Calculated properties

monoclinic LaCo2AlO5 (lanthanum cobalt aluminum oxide) in P21
functional: HSE06
largest atom-resolved magnetic moment: 2.51 μ_B
saturation magnetization: 0.00 T
FM stabilisation energy against the most favourable competing order: -31 meV per magnetic atom

monoclinic Na2Ti5Se8 (sodium titanium selenide) in Cm
functional: r2SCAN
remark: the magnetic order is undecided
largest atom-resolved magnetic moment: 1.39 μ_B
saturation magnetization: 0.08 T
spin polarization ratio at the Fermi energy (absolute value): 16 %
FM stabilisation energy against the most favourable competing order: -20 meV per magnetic atom

orthorhombic Fe4CrLu2Ca3C10 in Amm2
functional: r2SCAN
largest atom-resolved magnetic moment: 2.19 μ_B
saturation magnetization: 0.44 T
spin polarization ratio at the Fermi energy (absolute value): 11 %
FM stabilisation energy against the most favourable competing order: 5 meV per magnetic atom

Mn5Fe2O8 in P1
functional: r²SCAN+U
largest atom-resolved magnetic moment: 4.20 μ_B
saturation magnetization: 0.00 T
FM stabilisation energy against the most favourable competing order: -125 meV per magnetic atom

Mg4NiMn3O8 in R-3m
functional: r²SCAN+U
largest atom-resolved magnetic moment: 4.23 μ_B
saturation magnetization: 0.00 T
FM stabilisation energy against the most favourable competing order: -21 meV per magnetic atom

orthorhombic Ti2O3 (titanium oxide) in Cmcm
functional: r²SCAN+U
largest atom-resolved magnetic moment: 0.62 μ_B
saturation magnetization: 0.00 T

hexagonal TcO3 (technetium oxide) in P6/mmm
functional: r2SCAN
remark: the magnetic order is undecided
largest atom-resolved magnetic moment: 0.18 μ_B
saturation magnetization: 0.08 T
spin polarization ratio at the Fermi energy (absolute value): 69 %
FM stabilisation energy against the most favourable competing order: -1 meV per magnetic atom

monoclinic BaFe2TiO6 (barium iron titanium oxide) in Cm
functional: r²SCAN+U
remark: the magnetic order is undecided
largest atom-resolved magnetic moment: 3.91 μ_B
saturation magnetization: 0.19 T
FM stabilisation energy against the most favourable competing order: -151 meV per magnetic atom

monoclinic Mn2Au3Si (manganese gold silicide) in P21/m
functional: r2SCAN
largest atom-resolved magnetic moment: 4.30 μ_B
saturation magnetization: 0.00 T
spin polarization ratio at the Fermi energy (absolute value): 0.00 %
FM stabilisation energy against the most favourable competing order: -94.2 meV per magnetic atom

hexagonal Re2FeB (rhenium iron boride) in P63/mmc
functional: r2SCAN
largest atom-resolved magnetic moment: 3.10 μ_B
saturation magnetization: 0.00 T
spin polarization ratio at the Fermi energy (absolute value): 0.00 %
FM stabilisation energy against the most favourable competing order: -148 meV per magnetic atom

monoclinic Y3MnO6 (yttrium manganese oxide) in P2/c
functional: r²SCAN+U
largest atom-resolved magnetic moment: 3.25 μ_B
saturation magnetization: 0.00 T
FM stabilisation energy against the most favourable competing order: -9 meV per magnetic atom

rhombohedral AlFe3Mg11Ag11O3F39 in R3
functional: r2SCAN
largest atom-resolved magnetic moment: 3.67 μ_B
saturation magnetization: 0.00 T
FM stabilisation energy against the most favourable competing order: -333 meV per magnetic atom

Al2Ti3O5 in P1
functional: r²SCAN+U
remark: the magnetic order is undecided
largest atom-resolved magnetic moment: 0.92 μ_B
saturation magnetization: 0.07 T
spin polarization ratio at the Fermi energy (absolute value): 45 %

monoclinic Ga2RuO5 (gallium ruthenium oxide) in C2/c
functional: r2SCAN
largest atom-resolved magnetic moment: 0.96 μ_B
saturation magnetization: 0.00 T
FM stabilisation energy against the most favourable competing order: -176 meV per magnetic atom

Ti4Ta7Mn in P4/mmm
functional: r2SCAN
largest atom-resolved magnetic moment: 3.63 μ_B
saturation magnetization: 0.00 T
spin polarization ratio at the Fermi energy (absolute value): 0.00 %
FM stabilisation energy against the most favourable competing order: -79 meV per magnetic atom

cubic intermetallic TiTaMn6 in Fm-3m
functional: r2SCAN
largest atom-resolved magnetic moment: 3.24 μ_B
saturation magnetization: 1.68 T
spin polarization ratio at the Fermi energy (absolute value): 92 %